At the r²SCAN with a full core hole level, an O atom (neighbours Ga at 1.81 Å (which has 4 O), Ga at 1.86 Å (4 O), Zn at 1.91 Å (4 O)) in amorphous ternary oxide containing gallium and zinc in a mole ratio of 2 to 1 (defect-free, quenched sample 7, 1 eV broadening, energy scale calibrated to ZnO's measured peak) (remark: such values missed their lab check; a learned potential made the glass) shows a leading-edge position of the O K-edge XAS at σ_abs = 0.25 Mb of 533.21 eV, a normalized first moment of the O K-edge XAS spectrum over 528–548 eV of 538.65 eV, a 1st peak energy in O K-XANES (of 2 peaks) of 536.1 eV and an energy of the 2nd of 2 maxima in the oxygen K-edge X-ray absorption spectrum of 539.8 eV.